DFT results

- half-Heusler MgNiSb, Cd(Mg) center, 1 in 8: optPBE-vdW energy of substitution 0.96 eV
- Y8CP3Se3 [R-3m]: optB88-vdW density of states within about 0.4 eV of the Fermi energy 0.486 states/eV per atom